Calculated properties

With optB88-vdW, we obtain for 2H-TaS<sub>2</sub> (space group No. 194) (+1% biaxial strain in (0001), no Poisson relaxation) an average DOS within approximately ±0.2 eV of the Fermi level of 0.846 states/eV per atom, an energy difference ΔE with respect to the unstrained lattice of 3.469 meV atom⁻¹ and an average in-plane stress (σ<sub>xx</sub> + σ<sub>yy</sub>)/2 (tensile > 0) of 2.610 GPa.
Calculations on Mg<sub>4</sub>Mo<sub>2</sub>N (space group No. 139) with TM yield an average DOS within approximately ±0.2 eV of the Fermi level of 0.528 states/eV per atom.
With MS-B86bl, we obtain for Ti<sub>3</sub>NbCN<sub>2</sub> (space group No. 44) an average DOS within approximately ±0.2 eV of the Fermi level of 0.551 states/eV per atom.
With vdW-DF, we obtain for HfNb<sub>2</sub>WC<sub>3</sub> (space group No. 160) an average DOS within approximately ±0.2 eV of the Fermi level of 0.434 states/eV per atom.
With DFT-PBEsol, we obtain for Cr<sub>2</sub>Ir (space group No. 227) (-0.5% (001) biaxial strain) an average DOS within approximately ±0.2 eV of the Fermi level of 0.758 states/eV per atom, an energy difference ΔE with respect to the unstrained lattice of 0.956 meV atom⁻¹ and an average in-plane stress (σ<sub>xx</sub> + σ<sub>yy</sub>)/2 (tensile > 0) of -2.602 GPa.
Calculations on Sn3SSe2Te3 (space group P3m1) with rMS-RPBEl yield an average DOS within approximately ±0.2 eV of the Fermi level of 0.235 states/eV per atom.
With rev-vdW-DF2, we obtain for HfSnS<sub>2</sub>Te<sub>2</sub> (space group No. 164) (+2% biaxial strain in (0001), no Poisson relaxation) an average DOS within approximately ±0.2 eV of the Fermi level of 0.194 states/eV per atom and an average in-plane stress (σ<sub>xx</sub> + σ<sub>yy</sub>)/2 (tensile > 0) of 2.265 GPa.
Calculations on Ti2ZrSeTe5 (space group P3m1) with vdW-DF3-opt2 yield an average DOS within approximately ±0.2 eV of the Fermi level of 0.454 states/eV per atom.
Calculations on ScPt<sub>5</sub>Sb (space group No. 123) (uniaxially strained by +3.6% along [100]) with PBEsol+SOC yield an average DOS within approximately ±0.2 eV of the Fermi level of 0.162 states/eV per atom.
With r2SCAN+D3(BJ), we obtain for Hf3SSeTe4 (space group P3m1, trigonal) ((0001) plane strained biaxially by +0.8%) an average DOS within approximately ±0.2 eV of the Fermi level of 0.128 states/eV per atom, an energy difference ΔE with respect to the unstrained lattice of 1.209 meV atom⁻¹ and an average in-plane stress (σ<sub>xx</sub> + σ<sub>yy</sub>)/2 (tensile > 0) of 0.933 GPa.
With DFT-PBEsol, we obtain for Ca<sub>2</sub>N<sub>2</sub>Br (space group No. 15) (at the lattice parameters of Ca<sub>2</sub>N<sub>2</sub>I) an average DOS within approximately ±0.2 eV of the Fermi level of 0.411 states/eV per atom.
Calculations on Ba<sub>3</sub>SrAu<sub>2</sub>O (space group No. 12) (uniaxially strained by +0.5% along [010]) with DFT-PBEsol (remark: doubtful: it relaxed to a cell whose proportions differ from the given one's by over 8%) yield an average DOS within approximately ±0.2 eV of the Fermi level of 0.744 states/eV per atom, an energy difference ΔE with respect to the unstrained lattice of 0.002 meV atom⁻¹ and a uniaxial stress σ (positive in tension) of 0.153 GPa.